Al3InGe4O14 in R-3m / TM (remark: doubtful: the cell and its end members may not have kept one structure) / mixing energy relative to In2Ge2O7 and Al2Ge2O7 in the Fd-3m structure -1.541 meV per atom